Computed values

DFT-r2SCAN run on Ag3InSe2 in R32, rhombohedral finished: calculated band gap = 0.00 eV
DD-r2SCANH run on Ba4Ge3N8Si in P-4, tetragonal finished: calculated band gap = 3.95 eV